DFT results

r²SCAN+rVV10 predicts that w-ZnO:Sr with Sr at 4.17% of cation sites (stress-free, single Zn46Sr2O48 special quasirandom structure, collective polarization reversal through the hexagonal-BN-like intermediate) (remark: not checked against measurements) has a transition-state energy for polarization switching, relative to the initial polar state of 116.2 meV per formula unit, an energy difference between the reversed and initial states at fixed dopant positions of 0.0 meV per formula unit and a c-axis spontaneous polarization, half the polarization change on switching of 83.2 μC cm⁻².
HSE06 on r²SCAN+rVV10 geometries gives calcium-doped Hf0.5Zr0.5O2 in the polar Pca2_1 phase, Ca on 3.12% of cation sites with compensating V_O on 1.56% of O sites (fully relaxed, one Zr16Hf15CaO63 SQS, uniform shift-across (SA) switching path through Pbcm, O passing through the cation planes) (remark: not checked against measurements) a transition-state energy for polarization switching, relative to the initial polar state of 179.5 meV per formula unit.
HSE06 on r²SCAN+rVV10 geometries predicts that w-AlN:Lu with Lu at 16.7% of cation sites ((0001) thin film, -2% epitaxial strain, one Al40Lu8N48 SQS supercell, lowest unconstrained path found for ferroelectric switching of 48 f.u.) (remark: not checked against measurements) has a transition-state energy for polarization switching, relative to the initial polar state of 67.7 meV per formula unit.
PBEsol gives wurtzite ZnO with Cd on 33.3% of the cation sites (stress-free, one quasi-random Zn32Cd16O48 cell, lowest unconstrained path found for polarization reversal in 48 formula units) (remark: not checked against measurements) a transition-state energy for polarization switching, relative to the initial polar state of 50.5 meV per formula unit.
r²SCAN predicts that polar orthorhombic (Pca21) HfO2 with Sr on 3.12% of the cation sites and compensating vacancies on 1.56% of the O sites ((111) film at +3% biaxial strain, one quasi-random Hf31SrO63 cell, uniform polarization reversal with the polar and spacer layers swapping roles) (remark: not checked against measurements) has a transition-state energy for polarization switching, relative to the initial polar state of 28.9 meV per formula unit, an energy difference between the reversed and initial states at fixed dopant positions of 7.7 meV per formula unit and a c-axis spontaneous polarization, half the polarization change on switching of 37.6 μC cm⁻².
LDA predicts that polar orthorhombic (Pca21) ZrO2 with Y on 6.25% of the cation sites and compensating vacancies on 1.56% of the O sites ((111) film at 0% biaxial strain, one quasi-random Zr30Y2O63 cell, uniform polarization reversal with the polar and spacer layers swapping roles) (remark: not checked against measurements) has a transition-state energy for polarization switching, relative to the initial polar state of 29.5 meV per formula unit, an energy difference between the reversed and initial states at fixed dopant positions of 17.3 meV per formula unit and a c-axis spontaneous polarization, half the polarization change on switching of 49.9 μC cm⁻².
PBEsol gives wurtzite Al0.67Sc0.33N with substitutional Ca (2.08% of cations) and substitutional O (2.08% of anions) (unstressed, one Al31Sc16CaN47O SQS, +P to −P along the lowest unconstrained path located, 48 f.u. switched) (remark: not checked against measurements) a transition-state energy for polarization switching, relative to the initial polar state of 61.2 meV per formula unit.
r²SCAN predicts that strontium-doped ZrO2 in the polar Pca2_1 phase, Sr on 3.12% of cation sites with compensating V_O on 1.56% of O sites ((111) thin film, +1% epitaxial strain, one Zr31SrO63 SQS supercell, lowest unconstrained path found for ferroelectric switching of 32 f.u.) (remark: not checked against measurements) has a transition-state energy for polarization switching, relative to the initial polar state of 23.5 meV per formula unit.
HSE06 on r²SCAN+rVV10 geometries gives HfO2 (polar orthorhombic, No. 29) doped with Al on 3.12% of cation sites and F on 1.56% of anion sites (fully relaxed, one Hf31AlO63F SQS, uniform shift-across (SA) switching path through Pbcm, O passing through the cation planes) (remark: not checked against measurements) a transition-state energy for polarization switching, relative to the initial polar state of 190.8 meV per formula unit.
PBEsol predicts that polar Pca2₁ HfO2 with cation-site fractions of 12.5% La and 12.5% Nb (unstressed, one Hf24La4Nb4O64 SQS, +P to −P along the lowest unconstrained path located, 32 f.u. switched) (remark: not checked against measurements) has a transition-state energy for polarization switching, relative to the initial polar state of 5.1 meV per formula unit.
r²SCAN gives polar orthorhombic (Pca21) Hf0.5Zr0.5O2 with Ce on 6.25% of the cation sites (biaxially strained (+3%) (111) film, single Hf15Zr15Ce2O64 SQS, coherent polarization reversal by exchange of the polar and nonpolar spacer layers) (remark: not checked against measurements) a transition-state energy for polarization switching, relative to the initial polar state of 26.6 meV per formula unit, an energy difference between the reversed and initial states at fixed dopant positions of -0.6 meV per formula unit and a c-axis spontaneous polarization, half the polarization change on switching of 36.2 μC cm⁻².
r²SCAN gives cobalt-doped Hf0.5Zr0.5O2 in the polar Pca2_1 phase, Co on 6.25% of cation sites with compensating V_O on 3.12% of O sites (unstressed, one Hf15Zr15Co2O62 SQS, +P to −P along the lowest unconstrained path located, 32 f.u. switched) (remark: not checked against measurements) a transition-state energy for polarization switching, relative to the initial polar state of 27.0 meV per formula unit.